According to hybrid DFT (HSE06), a (11-20) film of Pt2ZnGe2 (≈9-Å-thick layer with the outermost Pt substituted by Ag, indices in the ordered crystal's lattice basis) has a calculated band gap of 0.00 eV.

According to rev-vdW-DF2, CdI2-type HfSe2 has a calculated band gap of 0.35 eV. In the lab, it shows a band gap of 1.13 eV.

According to optB86b-vdW, Pd at the Cu position (Pd_Cu) (site 3 of 3) in TiCu3Zn4 [P4/mmm] (1 out of 12) has an electronic density of states near the Fermi level (within about 0.4 eV) of 0.524 states/eV per atom.

According to DFT (r2SCAN), Zn substituting for Cu in RuNi2Cu [Cm] (1 in 9) (remark: doubtful) has a cell spin magnetic moment of 18.02 Bohr magnetons.

According to DFT (r2SCAN), V3Cr2Al2 [R-3m] (remark: doubtful) has a volume of 13.7 Å³/atom.

At the PET-OMat-S (machine-learned potential) level, Fe at the Pt position (Fe_Pt) in A15 Mo3Pt [Pm-3n] (1 out of 8) shows a substitutional energy of 0.96 eV.

According to DFT-PBEsol, the (11-20) surface of CdZn2S2Te [P3m1] (6.1 Å film) has a conduction band minimum below the vacuum level of 3.83 eV.

According to hybrid DFT (HSE06), Ca2GeS4 [P21] has a calculated largest energy gap near the Fermi level of 3.549 eV and a calculated HOMO-LUMO energy gap ΔEHL of 3.549 eV.

According to DFT-PBEsol, Ag substituting for Fe in Ti2MnFePt2Al2 [P-4m2] (1 in 4) (remark: doubtful) has a lattice constant a of 4.261 Å, a c-axis length of 6.034 Å, a doped-site bond distance d_avg, averaged over the 8 nearest neighbours of 2.674 Å and a relative change in volume per atom of 1.854 %.

At the HSE12s level, Y7ScSi8 [C2/m] (pair in the close arrangement) shows an electronic density of states near the Fermi level (within about 0.4 eV) of 0.431 states/eV per atom.

According to vdW-DF-C09, the (10-10) surface of LuIrAl [P-62m] (6.0 Å film) has a work function φ of 3.20 eV.

At the DFT (r2SCAN) level, Pt at the Cu position (Pt_Cu) (next to 2 Ag and 10 Cu) in NiAg2Cu5 [Pmmm] (1 out of 20) shows a lattice constant a of 2.689 Å, a lattice parameter b of 5.353 Å, a c-axis length of 7.185 Å, a doped-site bond distance d_avg, averaged over the 12 nearest neighbours of 2.691 Å and a relative change in volume per atom of 0.760 %.

According to DFT (LDA), NbVIr2 [P4/mmm] has an electronic density of states near the Fermi level (within about 0.4 eV) of 1.007 states/eV per atom.

According to DFT (r2SCAN), the (010) surface of MgZn2Te3 [Cc] (19.8 Å film) has a γ_surf of 0.35 J/m².

At the hybrid DFT (HSE06) level, Tl3SCl [C2/m] shows a calculated largest energy gap near the Fermi level of 0.626 eV and a calculated HOMO-LUMO energy gap ΔEHL of 0.626 eV.

According to DFT (r2SCAN), Tm2Ni2Al [Immm] has a net magnetic moment μ of 0.66 μB per atom.

According to DFT-PBEsol, La2IrAu3Al4 [C222] has an electronic density of states near the Fermi level (within about 0.4 eV) of 0.586 states/eV per atom.

According to PBEsol+DMFT, HCrO2 [Cc] has a long-time d-shell moment in the paramagnet (maximum over sites) of 2.934 Bohr magnetons and a highest instantaneous on-site magnetic moment of the d electrons of 3.068 Bohr magnetons.

At the DFT (r2SCAN) level, a neutral Si antisite on the Cu site (Si_Cu) in Rh2CuSi [P4/mmm] (32-atom simulation cell, with respect to the elemental phases) shows an energy of formation of -1.60 eV.

According to hybrid DFT (HSE06), Si at the Al position (Si_Al) (site 5 of 5) in TiNiAl5 [R3m] (1 out of 20) has a substitutional energy of 0.03 eV.

According to DFT-PBEsol, SrRh2 [P63/mmc] has a formation energy of -0.20 eV per atom.

At the hybrid DFT (HSE06) level, a neutral P-on-Sb antisite (next to 3 Al and 1 In) in In2Al5P4Sb3 [Cm] (70-atom cell) shows a calculated largest energy gap near the Fermi level of 1.069 eV and a calculated HOMO-LUMO energy gap ΔEHL of 1.069 eV.

At the DFT (r2SCAN) level, P at the Mg position (P_Mg) in post-perovskite MgGeO3 [Cmcm] (1 out of 6) shows a substitutional energy of 5.68 eV.

At the MS-B86bl level, the Zr3Au (110) surface [P4/mmm] (9.0 Å thick) (remark: doubtful: it includes the strain energy of another functional's geometry) shows a γ_surf of 1.63 J/m².

At the DFT-PBEsol level, the MnFePdNi (11-20) surface [P3m1] (6.4 Å thick) (remark: doubtful) shows an average nearest-neighbor distance of 2.410 Å, a distance between the top and bottom atomic planes of the slab of 5.570 Å and a min. internuclear distance of 2.337 Å.

At the DFT-PBEsol level, Ru4NiAl5 [P4/mmm] shows a K0 of 208 GPa.

At the DFT (r2SCAN) level, Y2Ni4ZnGe3 [C222] shows an electronic density of states near the Fermi level (within about 0.4 eV) of 0.635 states/eV per atom.

According to r²SCAN+rVV10, vanadium at the Sn position in Al2SnO5 [Cmcm] (1 out of 6) has a cell spin magnetic moment of 1 Bohr magnetons and a largest local magnetic moment (spin contribution) of 0.836 Bohr magnetons.

At the hybrid DFT (HSE06) level, the PdAg2GaF6 (110) surface [P-1] (9.7 Å thick) (remark: doubtful: it includes the strain energy of another functional's geometry) shows a γ_surf of 0.15 J/m².

According to DD-RSH-CAM, the neutral Sr vacancy (V_Sr) (site 2 of 2) in ordered Sr0.8Ca0.2Te [I4/mmm] (cell size N_atoms = 30) (remark: doubtful: the moment doesn't fit the electron count, so bands are partly filled on this k-mesh) has a calculated largest energy gap near the Fermi level of 1.637 eV, a calculated HOMO-LUMO energy gap ΔEHL of 0.000 eV, a cell spin magnetic moment of 1.25 Bohr magnetons and a largest local magnetic moment (spin contribution) of 0.632 Bohr magnetons.

At the hybrid DFT (HSE06) level, ScHf2NbCo8 [R3m] shows an electronic density of states near the Fermi level (within about 0.4 eV) of 0.804 states/eV per atom.

At the HISS level, NbSnS3Se [P3m1] shows an electronic density of states near the Fermi level (within about 0.4 eV) of 0.278 states/eV per atom.